DFT results

- HfZrIBr3Cl2 (P1): MACE-MPA-0 (machine-learned potential) (remark: doubtful: it includes the strain energy of another functional's geometry) ΔE_mix vs. C2 HfZrI4Cl2 and C2 HfZrBr4Cl2 5.729 meV per atom